MnTiH4 [P4/mmm] was studied in r²SCAN, where its volume expansion on H insertion, relative to the empty host equals 48.7 %, its avg. E_bind per H atom equals 0.37 eV, its energy above competing phases after complete H removal equals -21 meV atom⁻¹ and its unsigned volumetric swelling due to its hydrogen content equals 48.66 %.